DFT results

formula	space group	case	functional	result
GaBPSb	Pmm2	-	rSCAN	calculated E_gap 0.00 eV
ReMoS2Se2	P-6m2	biaxial ε∥ = +0.5%, (0001) plane	r²SCAN+D3(BJ)	density of states within about 0.2 eV of the Fermi energy 0.508 states/eV per atom; energy difference ΔE with respect to the unstrained lattice 0.485 meV/atom; ⟨σ∥⟩ (tension positive) 0.815 GPa